Simulation summary

crystal	case	method	remark	log10 of the net rate per site in s⁻¹, ignoring competing reactions (150 °C)	log10 of the net rate per site in s⁻¹, ignoring competing reactions (250 °C)	log10 of the net rate per site in s⁻¹, ignoring competing reactions (350 °C)	log10 of the net rate per site in s⁻¹, ignoring competing reactions (450 °C)
amorphous Al2O3 film surface with an areal OH density of 7.2/nm²	reaction Si3H8 → SiH(SiH3)2* + H* (with one of the surface's OH pulled off it and onto the Si in the product's settled form, so that the unit has no bond to the surface), 1.11 nm² surface unit cell, gas-phase pressure of 10 Pa	transition-state theory on ωB97M-V//r2SCAN+rVV10	r2SCAN+rVV10 missed its lab check on sticking probabilities; a higher saddle may lie on the way; a product has no bond to the surface, and might desorb; includes a surface proton's move; one patch of a glass that a learned potential made; the product can fall back, so it assumes a further step that takes 1 s; the slab has a lower form; with estimated vibrations	-11.9	-12.5	-12.8	-13.1